Calculated properties

PET-OMat-S (machine-learned potential) run on tetragonal Fe₅PtPdNi₃ [#99] finished: compression modulus = 139 GPa
HSE12s run on tetragonal Sr₄Ti₂MoRuO₁₂ [#139] finished: compression modulus = 191 GPa
r²SCAN run on Sr4Rh2Au2CN [I4/mmm] finished: compression modulus = 71 GPa
GGA-PBEsol run on tetragonal Hf₃TaRh₂ [#123] finished: compression modulus = 179 GPa